{"formula": "CMoNTi3", "sg": "Amm2", "xc": "vdW-DF", "cell volume per atom [Å^3/atom]": 13.1}
{"formula": "Rb3K3Hg3Te2Se", "sg": "Imm2", "xc": "r2SCAN meta-GGA", "cell volume per atom [Å^3/atom]": 36.3}
{"formula": "F6GaY", "sg": "Fm-3m", "xc": "DFT (PBEsol)", "bulk modulus [GPa]": 95}
{"formula": "Zn5Cu4", "sg": "I4/mmm", "case": "at 4 GPa", "xc": "SevenNet-l3i5 (machine-learned potential)", "remark": "doubtful: it relaxed to a cell whose proportions differ from the given one's by over 8%", "cell volume per atom [Å^3/atom]": 12.8}
{"formula": "MgS4W", "sg": "C2/c", "xc": "r2SCAN+rVV10", "remark": "doubtful", "hole effective mass mh* harmonically averaged over directions [m0]": 0.438}
{"formula": "Ba2N", "sg": "P4/nmm", "xc": "PET-MAD-S 1.6 (machine-learned potential)", "wavenumber of the lowest-lying optical phonon at the Brillouin zone centre (negative if imaginary) [cm⁻¹]": 36.02}
{"formula": "CuGa6La", "sg": "P4/mmm", "xc": "PET-OMAD-S (machine-learned potential)", "E_f [eV/atom]": -0.33}
{"formula": "LiMgTlO3", "sg": "Imm2", "xc": "DFT (PBEsol)", "remark": "doubtful", "hole effective mass mh* harmonically averaged over directions [m0]": 1.765}
{"formula": "Mg3ZnSe4", "sg": "R-3m", "xc": "r2SCAN meta-GGA", "wavenumber of the lowest-lying optical phonon at the Brillouin zone centre (negative if imaginary) [cm⁻¹]": 50.86, "direction-averaged optical dielectric constant": 6.674, "n_avg (long-wavelength limit, mean over directions)": 2.583}
{"formula": "Li2STe3Tl2", "sg": "C2", "case": "+0.5% equibiaxial strain in (001)", "xc": "MACE-MPA-0 (machine-learned potential)", "strain energy per atom [meV atom⁻¹]": 0.163, "average in-plane stress (tensile positive) [GPa]": 0.166}
{"formula": "Na2CuBi", "sg": "Cmcm", "xc": "HSE06 hybrid DFT", "calculated smallest direct gap [eV]": 1.038}
{"formula": "I4K2NaRb", "sg": "P2/m", "xc": "r2SCAN meta-GGA", "wavenumber of the lowest-lying optical phonon at the Brillouin zone centre (negative if imaginary) [cm⁻¹]": 30.13, "direction-averaged optical dielectric constant": 2.795, "n_avg (long-wavelength limit, mean over directions)": 1.672}